Simulation summary

| Compound | Symmetry | Case | Theory | Remark | Result |
|---|---|---|---|---|---|
| gaseous Mg(OAc) | - | name: (acetato)magnesium | PBE0-D3(BJ)//ωB97X-D3(BJ) | not checked against measurements | first vertical ionization energy 6.99 eV; adiabatic IP 6.83 eV; electron affinity (vertical) 0.73 eV; AEA 0.88 eV; anion VDE 1.06 eV |
| α-quartz SiO₂ | P3₂21 | Ge substituting for Si paired with an O self-interstitial, q = 0 | r²SCAN | - | atoms-in-molecules (AIM) charge of one oxygen atom 3.9 Å from the defect's center -1.63 e |
| (In, Nb) co-doped monoclinic ZrO₂ (P21/c) with 6.25% In and 6.25% Nb on the cation sites | - | fully relaxed, single Zr₂₈In₂Nb₂O₆₄ SQS | r2SCAN+rVV10 | - | crystallographic density 5.940 g cm⁻³; effective frequency of the polar phonons 342 cm-1 |
| Ir1 Li1 | P-6m2 | - | r²SCAN | not checked against measurements | resistivity–mean free path product for transport along a, constant-λ approximation 5.35 ×10⁻¹⁶ Ω m²; resistivity–mean free path product for transport along c, constant-λ approximation 963 ×10⁻¹⁶ Ω m²; ρλ averaged over directions at constant λ 8.00 ×10⁻¹⁶ Ω m² |
| amorphous Si₃N₄ with 4.3 NH₂ and 4.3 NH per 100 Å² of surface | - | reaction N-H* + AlHMe2 → N-AlMe2* + H2 (AlHMe2 = hydridodimethylaluminium), lateral cell area 1.16 nm², under 10 Pa of gas | transition-state theory on HSE06-D3(BJ)//r2SCAN+rVV10 | r2SCAN+rVV10 missed its lab check on sticking probabilities; a higher saddle may lie on the way; its edge-sharing tetrahedra may be unusually reactive; one patch of a glass that a learned potential made; the slab has a lower form | log10 of the net rate per site in s⁻¹ at 150 °C, ignoring competing reactions 4.3; log10 of the net rate per site in s⁻¹ at 250 °C, ignoring competing reactions 4.5; log10 of the net rate per site in s⁻¹ at 350 °C, ignoring competing reactions 4.4; log10 of the net rate per site in s⁻¹ at 450 °C, ignoring competing reactions 4.4 |
| polar orthorhombic (Pca2_1) HfO₂, Zr on 75% of cation sites, dopants filling adjacent cation planes in turn, planes normal to the polar phase's c axis | - | stress-free Zr₂₄Hf₈O₆₄ supercell, uniform polarization switching with interchange of the polar and nonpolar layers | r2SCAN+rVV10 | this method missed its lab check; another path to the same state is lower; real films switch at far lower fields | intrinsic Ec from the steepest slope of the path (forward) 16.9 MV/cm; backward-switching intrinsic Ec, from the steepest gradient of the energy–polarization path 17.0 MV/cm |
| gaseous BMe2(StBu) | - | name: (tert-butanethiolato)dimethylborane | ωB97X-D3(BJ) | - | centre-to-ligand B–C distance 1.581 Å; R_B–S 1.787 Å; ∠C–B–C 119 deg; smallest ∠(C–B–S) 113 deg; largest C–B–S bond angle 128 deg |
| Si(100)-(2×1), with one Cl on each dimer atom | - | etch step (*Si)GeCl3 + Cl(g) → *Si• + GeCl4(g) (Cl• breaking the last Ge-Si back bond, from the Ge side; once the site has reacted with 2 Cl2; Ge in place of the reacting Si atom), 1.18 nm² cell | RPBE//r2SCAN+rVV10 | not checked against measurements; includes the strain of a crowded layer; its electronic state is in doubt; without the halogen atom's spin-orbit coupling | ΔE from separated reactants to adsorbed products, prior to desorption -5.10 eV |
| the gas-phase reaction CH2C(OH)CHCO → CH2CCCO + H2O | - | - | rev-vdW-DF2//PBE0-D3(BJ) | the same calculation in ωB97M-V missed its lab check on main-group barriers | one-step enthalpy of activation, 298 K 228.2 kJ mol⁻¹ |
| N₂H₄(ads) → NH₂NH(ads) + H(ads) on Mo(110) at a (CH₃)₃CN precoverage of 1.7 nm⁻² | - | lateral cell area: 1.75 nm² | r2SCAN+rVV10//rev-vdW-DF2 | the same calculation in rev-vdW-DF2 missed its lab check on clean surfaces' barriers | ETS − EIS, with the adsorbed reactant as initial state 0.53 eV; reverse activation energy relative to the separately adsorbed products 1.97 eV |
| amorphous oxide with a metal composition of In:Ga:Zn = 1:4:1 | - | Ga atom (bonded to 4 O; 2.88 Å from the defect) at an O vacancy (charge +2; the missing O was bonded to 3 Ga; nearest metals Ga at 2.0 Å, Ga at 2.1 Å, Ga at 2.2 Å, Ga at 2.9 Å and Ga at 3.5 Å) | r²SCAN | not checked against measurements; a learned potential made the glass; includes a lasting rearrangement of the glass; without the cell's charged background, about 0.2 eV higher per unit of positive charge; with the core hole its sign may differ | initial-state contribution to the Ga 1s binding energy shift from the average over Ga atoms in the defect-free film -0.21 eV; initial-state contribution to the Ga 1s binding energy shift, referenced to the same atom with no defect present 0.14 eV |
| antipolar orthorhombic (Pbca) ZrO2 with Ge on 12.5% of the cation sites, with the dopants filling adjacent cation planes in turn, normal to the polar phase's b axis | - | stress-free, Zr28Ge4O64 cell | DFT-LDA | not checked against measurements | shortest lattice parameter of the pseudocubic cell 4.959 Å; median of the three pseudocubic lattice parameters 5.011 Å; longest pseudocubic lattice parameter 5.175 Å |